DFT results

| formula | space group | case | theory | remark | E_f [eV] |
|---|---|---|---|---|---|
| AlGa2As3 | P3m1, no. 156 | neutral Al vacancy defect, pure-element reservoirs, 24-atom supercell | MACE-MPA-0 (machine-learned potential) | - | 3.0 |
| Zn3SSe2 | P63mc, no. 186 | neutral Zn vacancy defect (next to 4 Se), pure-element reservoirs, 36-atom supercell | PET-OMat-S (machine-learned potential) | - | 2.9 |
| Al2PSb | R3m | neutral Al-on-Sb antisite, 28-atom cell, from the pure elements | PET-OMat-S (machine-learned potential) | - | 2.0 |
| ZrLi2TeO6 | R3, no. 146 | neutral Te vacancy defect, pure-element reservoirs, 40-atom supercell | SCAN | doubtful: it includes the strain energy of another functional's geometry | 13.4 |
| In3NAsSb | P3m1, no. 156 | neutral N self-interstitial, pure-element reservoirs, 24-atom supercell | DFT-PBE | - | 0.7 |
| alpha-cristobalite silicon dioxide | P41212, no. 92 | neutral Si vacancy defect, Si-rich environment, 24 atoms per supercell | DFT-PBE | - | 15.4 |
| elemental silicon | P-1, no. 2 | neutral lattice vacancy (site 3 of 4), pure-element reservoirs, 32-atom supercell | DFT (r2SCAN) | doubtful: it includes the strain energy of another functional's geometry | 3.1 |
| Zr2Hf3CN4 | Cm, no. 8 | neutral Hf vacancy defect (site 2 of 3), pure-element reservoirs, 30-atom supercell | DFT (LDA) | doubtful: it includes the strain energy of another functional's geometry | 4.7 |
| rutile titania | - | neutral Ti vacancy defect, (001) biaxial strain ε = -1%, 48-atom cell, O-rich limit | MACE-MPA-0 (machine-learned potential) | - | 3.6 |
| Ta4ZrC5 | R-3m, no. 166 | neutral Zr vacancy defect, pure-element reservoirs, 40-atom supercell | SevenNet-0 (machine-learned potential) | - | 4.7 |
| aluminum orthophosphate | I-4, no. 82 | neutral antisite Al on the P sublattice, biaxially strained by -1% in the (001) plane, supercell of 30 atoms, pure-element chemical potentials | MACE-MPA-0 (machine-learned potential) | - | 4.4 |
| GaVC2 | Cm | neutral C vacancy (site 5 of 10), 40-atom cell, from the pure elements | DFT-PBEsol | doubtful | 1.3 |